Calculated properties

Calculations on the reaction H2* → 2 H* on Ni/Si-terminated NiSi(111) precovered with 5.2 H per nm² (1.16 nm² cell) with rev-vdW-DF2 (remark: the layer rearranges into a higher form than its reference, and a lower one may exist; the search may have missed a lower arrangement of the layer) yield a length of the breaking H-H bond at the TS of 1.43 Å, an abs(ν_imag) at the TS, rigid slab of 745 cm⁻¹, a net atomic Bader charges summed over the adsorbate in the transition state of -0.16 e and a ZPVE correction to the forward barrier height of -0.10 eV.